{"compound": "ScRuSi", "space_group": "P-62m", "method": "DFT-PBEsol", "magnetic moment [Bohr magnetons per atom]": 0.0}
{"compound": "LiScP2Se6", "space_group": "P-31c", "method": "HSEsol", "magnetic moment [Bohr magnetons per atom]": 0.0}
{"compound": "Cs4IO(IO3)3", "space_group": "P1", "method": "r2SCAN+rVV10", "magnetic moment [Bohr magnetons per atom]": 0.0}
{"compound": "PbSbO2Cl", "space_group": "Cmcm", "method": "r2SCAN+U", "magnetic moment [Bohr magnetons per atom]": 0.0}
{"compound": "BeGa2S4", "space_group": "P-42m", "method": "HSEsol", "magnetic moment [Bohr magnetons per atom]": 0.0}
{"compound": "NaSnAs", "space_group": "P63mc", "method": "rev-vdW-DF2", "magnetic moment [Bohr magnetons per atom]": 0.0}
{"compound": "RbSrPt4", "space_group": "Cmmm", "method": "DFT-r2SCAN", "magnetic moment [Bohr magnetons per atom]": 0.0}
{"compound": "orthorhombic perovskite SrSnO3", "space_group": "Pnma", "method": "DFT-PBE", "magnetic moment [Bohr magnetons per atom]": 0.0}
{"compound": "Ba3In2O5Cl2", "space_group": "I4/mmm", "method": "DFT-r2SCAN", "magnetic moment [Bohr magnetons per atom]": 0.0}
{"compound": "elpasolite-type K2NaGaF6", "method": "DFT-r2SCAN", "magnetic moment [Bohr magnetons per atom]": 0.0}
{"compound": "ZrNi4Si3", "space_group": "P4/mmm", "method": "DFT-r2SCAN", "magnetic moment [Bohr magnetons per atom]": 0.0}
{"compound": "Rb2OsO4", "space_group": "C2/m", "method": "DFT-PBE", "magnetic moment [Bohr magnetons per atom]": 0.0}